Computed values

r2SCAN + spin-orbit coupling run on C₁₃H₁₄O₆ in P1̄, No. 2 finished: valence spin splitting = 0.00 meV, valence spin splitting coefficient α = 0.00 eV Å, conduction spin splitting = 0.00 meV, conduction spin splitting coefficient α = 0.00 eV Å
r2SCAN + spin-orbit coupling run on C6H11NO in C2/c finished: valence spin splitting = 0.00 meV, valence spin splitting coefficient α = 0.00 eV Å, conduction spin splitting = 0.00 meV, conduction spin splitting coefficient α = 0.00 eV Å
r2SCAN + spin-orbit coupling run on SbAs₃Te₆ in P2₁/m, No. 11 finished: valence spin splitting = 0.00 meV, valence spin splitting coefficient α = 0.00 eV Å, conduction spin splitting = 0.00 meV, conduction spin splitting coefficient α = 0.00 eV Å
r2SCAN + spin-orbit coupling run on C₁₆H₁₆HgN₂O₈S₂ in P1̄, No. 2 finished: valence spin splitting = 0.00 meV, valence spin splitting coefficient α = 0.00 eV Å, conduction spin splitting = 0.00 meV, conduction spin splitting coefficient α = 0.00 eV Å
r2SCAN + spin-orbit coupling run on Al₂SrS₄ in Fddd, No. 70 finished: valence spin splitting = 0.00 meV, valence spin splitting coefficient α = 0.00 eV Å, conduction spin splitting = 0.00 meV, conduction spin splitting coefficient α = 0.00 eV Å
r2SCAN + spin-orbit coupling run on InPSe₃S in P1, No. 1 finished: valence spin splitting = 3 meV, valence spin splitting coefficient α = 0.15 eV Å, conduction spin splitting = 0.00 meV, conduction spin splitting coefficient α = 0.10 eV Å
r2SCAN + spin-orbit coupling run on GaNaOSe in Pmc2₁, No. 26 finished: valence spin splitting = 0.00 meV, conduction spin splitting = 0.00 meV, conduction spin splitting coefficient α = 0.09 eV Å
r2SCAN + spin-orbit coupling run on Ag6BrF7 in R3 finished: valence spin splitting = 34 meV, conduction spin splitting = 27 meV
r2SCAN + spin-orbit coupling run on La₂H₄Se in R3̄m, No. 166 finished: valence spin splitting = 0.00 meV, valence spin splitting coefficient α = 0.00 eV Å, conduction spin splitting = 0.00 meV, conduction spin splitting coefficient α = 0.00 eV Å
r2SCAN + spin-orbit coupling run on Y2ZnTiO6 in P21/c finished: valence spin splitting = 0.00 meV, valence spin splitting coefficient α = 0.00 eV Å, conduction spin splitting = 0.00 meV, conduction spin splitting coefficient α = 0.00 eV Å
r2SCAN + spin-orbit coupling run on C₂₆H₆F₁₀N₂ in P1̄, No. 2 finished: valence spin splitting = 0.00 meV, valence spin splitting coefficient α = 0.00 eV Å, conduction spin splitting = 0.00 meV, conduction spin splitting coefficient α = 0.00 eV Å
r2SCAN + spin-orbit coupling run on ordered Mg₀.₅Cd₀.₅S in P4̄m2, No. 115 finished: valence spin splitting = 0.00 meV, conduction spin splitting = 0.00 meV
r2SCAN + spin-orbit coupling run on LuHO in F-43m finished: valence spin splitting = 14 meV, conduction spin splitting = 2 meV
r2SCAN + spin-orbit coupling run on LuK₃P₂ in Ibam, No. 72 finished: valence spin splitting = 0.00 meV, valence spin splitting coefficient α = 0.00 eV Å, conduction spin splitting = 0.00 meV, conduction spin splitting coefficient α = 0.00 eV Å
r2SCAN + spin-orbit coupling run on Fr2ZnGe in Cmcm finished: valence spin splitting = 0.00 meV, valence spin splitting coefficient α = 0.00 eV Å, conduction spin splitting = 0.00 meV, conduction spin splitting coefficient α = 0.00 eV Å
r2SCAN + spin-orbit coupling run on Ag₂CaF₈ in I422, No. 97 finished: valence spin splitting = 0.00 meV, conduction spin splitting = 0.00 meV
r2SCAN + spin-orbit coupling run on Zn3TeO6 in C2/c finished: valence spin splitting = 0.00 meV, valence spin splitting coefficient α = 0.00 eV Å, conduction spin splitting = 0.00 meV, conduction spin splitting coefficient α = 0.00 eV Å
r2SCAN + spin-orbit coupling run on NaLiV2O6 in C2/c finished: valence spin splitting = 0.00 meV, valence spin splitting coefficient α = 0.00 eV Å, conduction spin splitting = 0.00 meV, conduction spin splitting coefficient α = 0.00 eV Å
r2SCAN + spin-orbit coupling run on YNaK₂Cl₆ in P2₁/c, No. 14 finished: valence spin splitting = 0.00 meV, valence spin splitting coefficient α = 0.00 eV Å, conduction spin splitting = 0.00 meV, conduction spin splitting coefficient α = 0.00 eV Å
r2SCAN + spin-orbit coupling run on C6H5O3N in P21 finished: valence spin splitting = 0.00 meV, conduction spin splitting = 0.00 meV
r2SCAN + spin-orbit coupling run on Na2InSn2Cl7 in Imm2 finished: valence spin splitting = 9 meV, valence spin splitting coefficient α = 0.38 eV Å, conduction spin splitting = 55 meV
r2SCAN + spin-orbit coupling run on InScBa₂Te₅ in Cmc2₁, No. 36 finished: valence spin splitting = 0.00 meV, valence spin splitting coefficient α = 0.23 eV Å, conduction spin splitting = 10 meV, conduction spin splitting coefficient α = 0.50 eV Å
r2SCAN + spin-orbit coupling run on RbNaGa2H8 in R-3 finished: valence spin splitting = 0.00 meV, valence spin splitting coefficient α = 0.00 eV Å, conduction spin splitting = 0.00 meV, conduction spin splitting coefficient α = 0.00 eV Å
r2SCAN + spin-orbit coupling run on AlSrNaH₆ in F4̄3m, No. 216 finished: valence spin splitting = 0.00 meV, conduction spin splitting = 0.00 meV
r2SCAN + spin-orbit coupling run on HgCu₂K₂Br₆ in C2/m, No. 12 finished: valence spin splitting = 0.00 meV, valence spin splitting coefficient α = 0.00 eV Å, conduction spin splitting = 0.00 meV, conduction spin splitting coefficient α = 0.00 eV Å
r2SCAN + spin-orbit coupling run on C₅H₉LuN₂O₈ in C222₁, No. 20 finished: valence spin splitting = 10 meV, valence spin splitting coefficient α = 0.06 eV Å, conduction spin splitting = 0.00 meV
r2SCAN + spin-orbit coupling run on C₁₆H₂₀O in P2₁, No. 4 finished: valence spin splitting = 0.00 meV, conduction spin splitting = 0.00 meV
r2SCAN + spin-orbit coupling run on AlBiAg₂Se₄ in Pmn2₁, No. 31 finished: valence spin splitting = 52 meV, valence spin splitting coefficient α = 1.1 eV Å, conduction spin splitting = 63 meV
r2SCAN + spin-orbit coupling run on Na3Au(S2O3)2·2H2O in P21/c finished: valence spin splitting = 0.00 meV, valence spin splitting coefficient α = 0.00 eV Å, conduction spin splitting = 0.00 meV, conduction spin splitting coefficient α = 0.00 eV Å
r2SCAN + spin-orbit coupling run on NaMgF3 in Pnma finished: valence spin splitting = 0.00 meV, valence spin splitting coefficient α = 0.00 eV Å, conduction spin splitting = 0.00 meV, conduction spin splitting coefficient α = 0.00 eV Å
r2SCAN + spin-orbit coupling run on Rb₂OHBr in P2₁/m, No. 11 finished: valence spin splitting = 0.00 meV, valence spin splitting coefficient α = 0.00 eV Å, conduction spin splitting = 0.00 meV, conduction spin splitting coefficient α = 0.00 eV Å
r2SCAN + spin-orbit coupling run on Cs₂S₂ in Immm, No. 71 finished: valence spin splitting = 0.00 meV, valence spin splitting coefficient α = 0.00 eV Å, conduction spin splitting = 0.00 meV, conduction spin splitting coefficient α = 0.00 eV Å